| Crystal | Symmetry | Case | Theory | net spin moment [μ_B/atom] |
|---|---|---|---|---|
| FeCuSi2 | No. 31 | - | DFT-PBE | 0.24 |
| TiVO4 | No. 113 | uniaxial ε_[001] = -3%, ε_⊥ = 0 | DFT-r2SCAN | 0.17 |